According to r²SCAN, NiRhY2 [P4/mmm] (remark: doubtful) has a D(E) averaged from about 0.2 eV below to about 0.2 eV above E_F of 0.508 states/eV per atom.
At the BEEF-vdW level, ordered ZnS0.5Se0.25Te0.25 [P3m1] shows a volume per atom of 23.7 Å³ per atom.